Crystal  Symmetry  Case  Functional  Remark  Formation energy relative to that of N's most stable site (extreme Pd-rich limit, where a native defect costs no energy) [eV]  Formation energy relative to that of N's most stable site (extreme Si-rich limit, where a native defect costs no energy) [eV]  Formation energy relative to that of N's most stable site (chemical potentials midway between their two extremes) [eV]
palladium monosilicide (PdSi)  #62  off-center N_Pd  GGA-PBEsol  not checked against measurements  0.00  0.00  0.00